According to PBE, K2PbSnI6 (potassium lead tin iodide) in P4/mmm has an E_f of -0.98 eV per atom.
At the PBEsol level, Au3In in P-3m1 shows an E_f of -0.01 eV per atom.
As measured, TiBr2 (P-3m1) has a formation enthalpy of -407.4 kJ/mol (298 K). At the revPBE level, titanium(II) bromide (TiBr2) in Fm-3m (remark: doubtful: it includes the strain energy of another functional's geometry) shows an E_f of -0.75 eV per atom.
At the LDA level, Pb2InPO6 in P4/mmm shows an E_f of -1.61 eV per atom.
At the PBEsol level, RuPtCuAl3 in Pmmm shows an E_f of -0.33 eV per atom.
According to PBE, Hg4TeSeS2 in Fmm2 (remark: doubtful: it includes the strain energy of another functional's geometry) has an E_f of 0.16 eV per atom.
According to PET-MAD-S 1.6 (machine-learned potential), In5P4As in R3m has an E_f of -0.37 eV per atom.
According to PBE, intermetallic LaCr2Cu4 in I4/mcm has an E_f of 0.18 eV per atom.
According to optB86b-vdW, MgCd3ZnTe5 in Cm (remark: doubtful: it includes the strain energy of another functional's geometry) has an E_f of -0.47 eV per atom.
According to PBE+D3(BJ), CdMgBr2I2 in Pmm2 has an E_f of -1.18 eV per atom.
At the SCAN level, Al2PBi in R3m (remark: doubtful: it includes the strain energy of another functional's geometry) shows an E_f of -0.21 eV per atom.
According to r2SCAN+rVV10, Sr2HfZrO6 in P4/mcc (remark: doubtful: it includes the strain energy of another functional's geometry) has an E_f of -3.68 eV per atom.